Simulation summary

ZnAlON in Pmc21, #26 by BSE on r²SCAN => linear dichroism at the N 1s absorption edge 1.38 Mb, Bethe-Salpeter exciton binding energy Eb of the first N 1s absorption peak -1.5 eV
Dy2(CN2)3 in C2/m by BSE on r²SCAN => linear dichroism at the N 1s absorption edge 4.62 Mb, Bethe-Salpeter exciton binding energy Eb of the first N 1s absorption peak 0.8 eV
W(N3)6 in P-3, #147 by BSE on r²SCAN => linear dichroism at the N 1s absorption edge 4.27 Mb, Bethe-Salpeter exciton binding energy Eb of the first N 1s absorption peak 2.6 eV
CdGaON in Pca21, #29 by BSE on r²SCAN => linear dichroism at the N 1s absorption edge 1.03 Mb, Bethe-Salpeter exciton binding energy Eb of the first N 1s absorption peak -1.3 eV
CsPN2 in Cmce, #64 by BSE on r²SCAN => linear dichroism at the N 1s absorption edge 2.09 Mb, Bethe-Salpeter exciton binding energy Eb of the first N 1s absorption peak -0.2 eV